DFT results

At the DFT-r2SCAN level, Cu2IrSc6 (Immm) shows a states at Fermi level with spin-orbit coupling of 0.79 per eV per atom and a cohesive energy with spin-orbit coupling of 4.64 eV/atom. According to DFT-HSE06, HgCs2Br4 (Pnma) has a calculated band gap of 3.5 eV.